According to hybrid DFT (HSE06), Ti on Si's site next to interstitial F in 4H-SiC in P63mc (4H polytype, charge 0, spin 1/2, on the quasi-cubic site of Si, about Cs symmetry, nucleus: Ti with 1 F at 1.87 Å, 4 C at 1.99 to 2.20 Å and 3 Si at 2.53 to 2.58 Å, part of the defect and with the most spin) (remark: not checked against measurements; this charge is never the stable one) has a ⁴⁷Ti quadrupolar coupling constant of -23.2 MHz and an electric field gradient asymmetry parameter of 0.65.